PBE predicts that a (001)-oriented surface of MnP-type PdSi (Pnma, No. 62) (9.1 Å film) has a surface energy γ of 1.64 J/m2.

PBE+D3(BJ) predicts that the (001) surface of GeSiO4 (C2) (19.0 Å film) (remark: doubtful: it includes the strain energy of another functional's geometry) has a surface energy γ of 1.32 J/m2.

r²SCAN gives a (001)-oriented surface of OsSbSe (P2_1/c, No. 14) (11.8 Å film) (remark: doubtful: it includes the strain energy of another functional's geometry) a surface energy γ of 1.26 J/m2.

PBEsol gives a (110)-oriented surface of RbInS2 (I-42d, No. 122) (5.2 Å film) a surface energy γ of 0.17 J/m2.